First-principles data

Formula	Space group	Case	Functional	Energy of substitution [eV]
SrSnTeO6	P312, No. 149	Ge substituting for Sn (Ge_Sn), 1 in every 6 substituted	r2SCAN meta-GGA	0.01